bare Cu(100), surface Cu atom (bonded to 8 Cu, and to N of the adsorbate; 0.1 Å above the adsorbate-free surface's top heavy atom; one of 2 alike) beside the adsorbed product of the step NH3 → NH2* + H* (NH3 dissociates at a bond to H), coverage 0.99 per nm²
functional: r2SCAN ΔSCF on r2SCAN+rVV10 geometries
remark: the product may have lower forms
core-level Cu 2p3/2 binding energy (from the Fermi level, calibrated to one measured line): 932.37 eV
core-level Cu 2p3/2 binding-energy shift (relative to the substrate's own line): -0.43 eV
initial-state part of the Cu 2p3/2 shift (relative to the substrate's own line): -0.34 eV
final-state (screening) part of the Cu 2p3/2 shift (relative to the substrate's own line): -0.09 eV